DFT results

r2SCAN+rVV10 gives wurtzite GaN doped with 16.7% Lu on the cation sites (ε = +1% (biaxial), (0001) film, Ga₄₀Lu₈N₄₈ SQS supercell, collective wurtzite-to-wurtzite inversion via the layered-hexagonal geometry) a saddle-point volume per cation site of 23.25 Å^3, an axial ratio c/a at the transition state of 1.497 and a calculated band gap (at the transition state) of 1.93 eV.
r2SCAN predicts that the 20 non-hydroxyl O atoms (those within 4 Å of the defect) at an O vacancy holding two H (charge +2; as one H on metal and a hydroxyl; the missing O was bonded to 2 In and 1 Zn; nearest metals Zn at 1.9 Å, In at 2.0 Å, In at 2.3 Å, In at 3.2 Å and In at 3.4 Å) in a-In-Zn-O (cation ratio In:Zn = 1:1) (remark: not checked against measurements; a learned potential made the glass; without the cell's charged background, about 0.2 eV higher per unit of positive charge) has an average initial-state O 1s BE shift vs. the same atoms in the defect-free cell of 0.12 eV.
PBEsol gives the band of the twist of NH2 bonded to Al and Hf (mixed with the wag of NH2 bonded to Al and Hf; one mode per cell) at the reacting site after the step N-H* + Hf(NMe2)4 → N-Hf(NMe2)3* + HNMe2 on AlN(101̄0) fully covered with Al–NH₂ and N–H groups (one adsorbate per top-layer Al or N) (0.9 nm² surface cell) (remark: the product may have lower forms) a harmonic normal-mode frequency of 868 cm-1.
PBEsol gives YScO₃ crystallized in a perovskite lattice (SG Pnma, stress = 0) (remark: not checked against measurements) a lowest Γ-point optical phonon frequency (20-atom cell, no LO-TO splitting) of 92 cm-1 and a maximum optical phonon frequency at Γ (20-atom cell, LO–TO splitting neglected) of 658 cm-1.
rev-vdW-DF2 gives CH₂C(O)CHCCHCH on Rh(111) (remark: this method missed its lab check) a formation energy relative to CH₄(g), H₂O(g) and H₂(g) of 5.51 eV.
transition-state theory on optB88-vdW//r2SCAN+rVV10 gives the reaction Ru(EtCp)2 → C14H17Ru* + H* (by C-H scission, and then H2O leaves to the gas; Ru(EtCp)2 = bis(ethylcyclopentadienyl)ruthenium) at a full inhibitor layer of bis(dimethylamino)dimethylsilane (bound by SiMe2(NMe2)2 + H* → SiC4H12N* + C2H7N; 1.4 per nm²), less one molecule per cell, on Cu2O(100) with 5.6 bridging OH per nm² (a model of copper's native oxide) (1.43 nm² cell, gas at 10 Pa) (remark: not checked against measurements; with estimated vibrations) a base-10 logarithm of the per-site net rate in s⁻¹ at 150 °C, assuming no competing reactions of -5.3, a base-10 logarithm of the per-site net rate in s⁻¹ at 250 °C, assuming no competing reactions of -3.0 and a base-10 logarithm of the per-site net rate in s⁻¹ at 350 °C, assuming no competing reactions of -2.6.
LDA predicts that monoclinic (P21/c) HfO2 with uncompensated vacancies on 1.56% of the O sites (clamped to the polar phase's (111) plane at -2% biaxial strain, in its own lowest orientation, Hf32O63 cell) (remark: not checked against measurements; the monoclinic phase is strongly distorted) has a shortest edge length of the pseudo-cubic unit cell of 4.969 Å, a median of the three pseudocubic lattice parameters of 5.102 Å and a largest pseudocubic lattice parameter of 5.282 Å.
ωB97M-V without VV10//ωB97X-D3(BJ) gives gaseous AlBrI (name: bromoiodoaluminium) (remark: not checked against measurements) a rotationally averaged electronic polarisability in the static limit of 13.6 Å^3.
HSE06-D3(BJ)//r2SCAN+rVV10 predicts that the reaction Al(CO)* + 3 F* → Al vacancy + AlF3(CO)(g) at a top Al atom (originally bonded to 4 F and 2 O) on amorphous-phase AlOF (1.39 nm² supercell with the surface rebuilt) (remark: not checked against measurements; a state may be metastable; one site of one small amorphous model) has an energy required for desorption of the etch product of 4.55 eV.
PBEsol on HSE06 geometries predicts that a Ge(Si) center in β-Si₃N₄ (charge -1, spin 1/2, about Cs symmetry, nucleus: Si with 4 N at 1.70 to 1.75 Å, 3.15 Å from the atom with the most spin) (remark: this charge is never the stable one) has a Voronoi atomic spin population ρ of 0.009 electrons.
r2SCAN with semicore states predicts that an O atom (bonded to 4 In at 2.15 to 2.45 Å) in amorphous indium gallium zinc oxide with an atomic ratio of In:Ga:Zn = 2:1:1 (sample 4, generated by quenching, no defect introduced) (remark: such values missed their lab check; a learned potential made the glass) has a NQCC C_Q for ¹⁷O of 2.73 MHz.
ωB97M-V//ωB97X-D3(BJ) gives the gas-phase ligand exchange PtF6 + AlH3 → PtHF5 + AlH2F (remark: not checked against measurements; a species has a lower, rearranged form; strong spin-orbit coupling is left out) a H(products) − H(reactants) at 298 K of -298.1 kJ mol⁻¹, a reaction free energy ΔG at 100 °C and 1 bar of -318.1 kJ mol⁻¹, a reaction free energy ΔG at 200 °C and 1 bar of -323.3 kJ mol⁻¹, a reaction free energy ΔG at 300 °C and 1 bar of -328.4 kJ mol⁻¹ and a reaction free energy ΔG at 400 °C and 1 bar of -333.5 kJ mol⁻¹.
r2SCAN+rVV10 gives a single Zn adatom on bare monoclinic ZrO2(-111) a nearest-neighbor O distance at the saddle point of the minimum-barrier hop of 3.03 Å, a height h at the TS of the most favorable hop, above the top atom of the clean surface of 2.02 Å, a Bader charge at the saddle point of the lowest-barrier hop of 0.04 e and a size of the adatom's Hirshfeld spin moment at the activated state of the easiest hop of 0.00 μ_B.
PBEsol + Boltzmann transport with electron-phonon scattering predicts that B1 HfC (remark: the same calculation in r2SCAN missed its lab check on Hall coefficients for a constant mean free path) has an ordinary Hall effect (OHE) coefficient at 295 K (weak field, negative for electrons) of 3.22 ×10⁻¹⁰ m³/C and a μ_Hall (T = 295 K, e-ph scattering only) of 25 cm2/V·s.
r2SCAN predicts that a Zn atom (bonded to 5 O; 2.63 Å from the defect) at interstitial H (charge -1; as H on metal; nearest metals Ga at 1.6 Å, Ga at 2.0 Å, Zn at 2.6 Å, Zn at 3.1 Å and In at 3.3 Å) in amorphous indium gallium zinc oxide with an atomic ratio of In:Ga:Zn = 2:1:3 (remark: not checked against measurements; a learned potential made the glass; usually not the lowest form at this charge; without the cell's charged background, about 0.2 eV higher per unit of positive charge; with the core hole its sign may differ) has a ΔE_B(Zn 1s, initial state) with respect to the pristine-film Zn average of 0.12 eV and an initial-state Zn 1s core-level binding energy shift relative to the same atom in the defect-free structure of 0.12 eV.
HSE06 on r2SCAN+rVV10 geometries gives B-doped zinc-blende AlN (8.33% of cations replaced) (zero stress, one Al₄₄B₄N₄₈ special quasirandom structure (SQS)) (remark: not checked against measurements) a VBM position with the wurtzite VBM as zero, anion-aligned of -0.14 eV and a lowest unoccupied level relative to that of the wurtzite phase, aligned at the anions of -1.41 eV.